According to DFT (r2SCAN), tetragonal MgFe<sub>2</sub>Co<sub>2</sub>Si<sub>3</sub> in P-4m2 has a net moment of 0.0 μB per atom.
According to r2SCAN+rVV10, orthorhombic LiGaSi<sub>2</sub>N<sub>4</sub> in Pmn2<sub>1</sub> has a volume of 10 Å³ per atom.
According to r2SCAN+rVV10, NaAlB2O5 in P1 has a lowest optical vibration at Γ of 81 cm⁻¹ and a highest vibration at Γ, with the longitudinal shift of 1536 cm⁻¹.
At the DFT (r2SCAN) level, rhombohedral Y<sub>4</sub>Rh<sub>9</sub>Ge<sub>5</sub> in R-3m shows an energy of formation of -0.9 eV per atom.
At the DFT (r2SCAN) level, cubic Mn<sub>2</sub>In<sub>2</sub>O<sub>7</sub> in Fd-3m shows a largest atomic moment of 2.55 μB, a magnetisation of 0.61 T and a lead of parallel spins over the best other order of 13 meV per magnetic atom.
At the r2SCAN+rVV10 level, rhombohedral InGe<sub>2</sub>Se<sub>2</sub>Br<sub>3</sub> in R3m shows a density-of-states mass of the electrons of 4.31 mₑ, an electron mass in the lightest direction of 1.23 mₑ, an electron mass in the heaviest direction of 8.62 mₑ, an electrons' distance to the next band at their edge of 2.14 eV, a density-of-states mass of the holes of 5.43 mₑ and a hole mass in the lightest direction of 0.86 mₑ.
At the DFT (r2SCAN) level, triclinic NaTbW<sub>2</sub>O<sub>8</sub> in P1 shows an electronic permittivity of 4.00, a lowest optical vibration at Γ of 80 cm⁻¹, a highest vibration at Γ, with the longitudinal shift of 945 cm⁻¹ and a mean frequency of the polar vibrations of 173 cm⁻¹.
At the DFT (r2SCAN) level, tetragonal Zr<sub>2</sub>CN in P4/mmm shows a resistivity at 300 K of 14 μΩ cm.
According to r2SCAN+rVV10, tetragonal YCuSb<sub>2</sub> in P4/nmm has a volume of 23 Å³ per atom.
At the DFT (r2SCAN) level, trigonal LiAgMgS<sub>2</sub> in P3m1 shows a density of 3.85 g/cm³, an energy above competing phases of 73 meV/atom and a cohesive energy of 3.51 eV/atom.
At the DFT (r2SCAN) level, wolframite-type ScTaO4 in P2/c (temperature: 300) shows a lattice thermal conductivity along c at 300 K by the Boltzmann equation in r2SCAN of 12.03 W/(m K).
At the PET-OMAD level, cubic TiTc<sub>2</sub>Al in Fm-3m shows a rise of pressure for each kelvin at fixed volume and 300 K by a learned potential of 4.36 MPa/K.